transition-state theory on optB88-vdW//r2SCAN+rVV10 run on clean Cu(111), reaction Ru(PhEt)(Et-chd) → Ru(PhEt)* + Et-chd* (Ru(PhEt)(Et-chd) = (1-ethyl-1,4-cyclohexadiene)(ethylbenzene)ruthenium) at a full inhibitor layer of aniline (bound by aniline → C6H6N* + ½ H2; 5.4 per nm²), 1.48 nm² cell, gas at 10 Pa (remark: not checked against measurements; a surface atom is drawn up, over an unknown barrier; from a constrained structure, not a true saddle; the final products' energy is unknown; with estimated vibrations) finished: log10 of the net turnover frequency in s⁻¹ at 150 °C, neglecting competing reactions = -30.6, log10 of the net turnover frequency in s⁻¹ at 250 °C, neglecting competing reactions = -24.6, log10 of the net turnover frequency in s⁻¹ at 350 °C, neglecting competing reactions = -20.6
transition-state theory on optB88-vdW//r2SCAN+rVV10 run on methylated amorphous SiO₂ as a model for SiOCH, with 2.8 Si–CH₃ nm⁻² and 1.4 OH nm⁻², reaction O-H* + Ru(EtCp)(NC4H4) → O-Ru(NC4H4)* + EtCpH (Ru(EtCp)(NC4H4) = (ethylcyclopentadienyl)(pyrrolyl)ruthenium), 1.45 nm² cell, gas at 10 Pa (remark: r2SCAN+rVV10 missed its lab check on sticking probabilities; a lower path may exist; one patch of a glass that a learned potential made; the product can fall back, so it assumes a further step that takes 1 s; the slab may have a lower form) finished: log10 of the net turnover frequency in s⁻¹ at 150 °C, neglecting competing reactions = -17.4, log10 of the net turnover frequency in s⁻¹ at 250 °C, neglecting competing reactions = -14.4, log10 of the net turnover frequency in s⁻¹ at 350 °C, neglecting competing reactions = -11.4, log10 of the net turnover frequency in s⁻¹ at 450 °C, neglecting competing reactions = -9.5
transition-state theory on ωB97M-V//r2SCAN+rVV10 run on amorphous HfO₂ surface with an OH density of 6.7 nm⁻², reaction O-[C3H9Si]* + Y(MeCp)3 → O-Y(MeCp)2* + [C3H9Si]MeCp (Y(MeCp)3 = tris(methylcyclopentadienyl)yttrium) at a full inhibitor layer of (dimethylamino)trimethylsilane (bound by SiMe3(NMe2) + H* → SiC3H9* + C2H7N; 2.5 per nm²), 1.19 nm² cell, gas at 10 Pa (remark: not checked against measurements; from a constrained structure, not a true saddle; one patch of a glass that a learned potential made; the final products' energy is unknown; with estimated vibrations) finished: log10 of the net turnover frequency in s⁻¹ at 150 °C, neglecting competing reactions = -36.3, log10 of the net turnover frequency in s⁻¹ at 250 °C, neglecting competing reactions = -30.0, log10 of the net turnover frequency in s⁻¹ at 350 °C, neglecting competing reactions = -25.7
transition-state theory on rev-vdW-DF2//r2SCAN+rVV10 run on clean TiN(100), reaction C7H5O2* → C7H5O* + O* at a full inhibitor layer of benzoic acid (bound by PhCOOH → C7H5O2* + ½ H2; 5.6 per nm²), 1.78 nm² cell (remark: r2SCAN+rVV10 missed its lab check on layers' densities and losses; faster ways of decomposing weren't searched; the product can fall back, so it assumes a further step that takes 1 s; the products may lie far above their lowest places; with estimated vibrations) finished: log10 of the net turnover frequency in s⁻¹ at 150 °C, neglecting competing reactions = -28.3, log10 of the net turnover frequency in s⁻¹ at 250 °C, neglecting competing reactions = -23.0, log10 of the net turnover frequency in s⁻¹ at 350 °C, neglecting competing reactions = -19.3, log10 of the net turnover frequency in s⁻¹ at 450 °C, neglecting competing reactions = -16.7